compound & space group & system & method & result \\
\hline
BaVO3 & Pm-3m & (100) surface, ending in half a plane of VO2 over BaO & r2SCAN & outer atoms move out from slab middle (V) -0.01 Å; outer atoms move out from slab middle (O) 0.16 Å \\
Ba6Ga5N & R-3c & (0001) surface, ending in half a plane of N over Ga & r2SCAN & outer atoms move out from slab middle (N) -1.01 Å \\
Sr5AgGa2 & I4/mcm & (001) surface, ending in half a plane of Ag over 2 Sr & r2SCAN & outer atoms move out from slab middle (Ag) -0.92 Å \\
UIrGa$_5$ & No. 123 & (112)-oriented surface, top layer 2 Ga, then UIrGa & r2SCAN & outer atoms move out from slab middle (Ga) 0.15 Å \\
Ba$_3$Si$_2$B$_6$O$_{16}$ & No. 2 & (121)-oriented surface, top layer O, then O and SiB$_2$O$_5$ & r2SCAN & outer atoms move out from slab middle (O) -0.14 Å \\
α-Ca$_3$Al$_2$N$_4$ & - & (001)-oriented surface, top layer N, then Ca & r2SCAN & outer atoms move out from slab middle (N) -0.05 Å \\
AgGaTeS & No. 9 & (010)-oriented surface, top layer GaS, then Te & r²SCAN+rVV10 & outer atoms move out from slab middle (Ga) -0.61 Å; outer atoms move out from slab middle (S) 0.26 Å \\
bismuth trioxide (Bi$_2$O$_3$) & No. 114 & (101)-oriented surface, top layer Bi, then O & r2SCAN & outer atoms move out from slab middle (Bi) -0.15 Å \\
strontium pernitride (SrN$_2$) & No. 139 & (101)-oriented surface, top layer half a layer of Sr, then N & r2SCAN & outer atoms move out from slab middle (Sr) -0.28 Å \\
hafnium titanate (HfTiO$_4$) & No. 119 & (100)-oriented surface, top layer HfTiO$_4$, then HfTiO$_4$ & r2SCAN & outer atoms move out from slab middle (Ti) -0.26 Å; outer atoms move out from slab middle (Hf) 0.02 Å \\
Sr2CoMoO6 & C2/m & (20-1) surface, ending in half a plane of Co over O & r²SCAN+U & outer atoms move out from slab middle (Co) -0.59 Å \\
NdSBr & P21/c & (010) surface, ending in S over Br & r²SCAN+rVV10 & outer atoms move out from slab middle (S) -0.21 Å \\